Calculated properties

| Formula | Space group | Case | experiment | Functional | Remark | Result |
|---|---|---|---|---|---|---|
| palladium tantalum selenide PdTa2Se6 | C2/m | - | - | LDA | - | density of states within about 0.2 eV of the Fermi level 0.515 states/eV per atom |
| Ba2TiSnO6 | Fm-3m | - | - | MACE-MPA-0 (machine-learned potential) | - | volume 14 Å³ per atom |
| ClCr2ISe2 | Pmm2 | biaxial ε_∥ = +3%, (001) plane | - | HSE06 | - | largest spin moment on one atom 3.180 μB |
| ilmenite CdSnO3 | R-3 | +1% uniaxial strain along [11-20] | unstrained CdSnO3 (ilmenite, R-3): band gap 3.07 eV | PBEsol | - | calculated band gap 1.0 eV |
| Cs3FPo | Pm-3m | - | - | HSE06 | - | calculated smallest direct gap 2.426 eV; hole mass (harmonic mean over directions) 0.560 m_e |
| cadmium tin selenide CdSn2Se3 | Immm | - | - | LDA | - | density of states within about 0.2 eV of the Fermi level 0.099 states/eV per atom |
| lanthanum nitride LaN2 | Fm-3m | - | - | MACE-MPA-0 (machine-learned potential) | - | volume 17 Å³ per atom |
| Cr3RuAl4 intermetallic | P4/mmm | - | - | PET-OMat-S (machine-learned potential) | without LO-TO splitting | highest zone-center phonon frequency 355 cm⁻¹ |
| ordered Hg0.6Zn0.4Te | Cm | - | - | r²SCAN | - | mean electron effective mass 0.03 electron masses |
| YNiPb2 | Cmcm | - | - | PBEsol | - | volume 24 Å³ per atom |
| AlBiTe | Pnma | - | - | PET-OMat-S (machine-learned potential) | doubtful: it relaxed to a cell whose proportions differ from the given one's by over 8% | shear modulus (Hill average) 14.84 GPa; Young's modulus (Hill average) 35.59 GPa; Poisson's ratio (Hill average) 0.199; longitudinal speed of sound in a polycrystal 2.575 km/s; transverse speed of sound in a polycrystal 1.578 km/s; elastic Debye temperature 160.5 K |
| lithium lanthanum oxide LiLaO2 | R-3m | - | - | HSE06 | - | mean electron effective mass 1.17 electron masses |
| MgTi3Ru4 intermetallic | R-3m | biaxial ε_∥ = -1%, (0001) plane | - | LDA | - | density of states within about 0.2 eV of the Fermi level 0.690 states/eV per atom |
| CoPtCu3Al3 intermetallic | P4mm | - | - | PBEsol+DMFT | - | largest lasting moment of a d shell in the paramagnet 0.320 μB; largest instantaneous moment of a d shell 1.328 μB; mass enhancement of the quasiparticles 1.361 |
| CeSn | P63/mmc | - | - | HSE06 | - | formation energy -0.4 eV per atom |
| CTe2 | Pbcn | - | - | PBEsol | doubtful: it includes the strain energy of another functional's geometry | formation energy 1.3 eV per atom |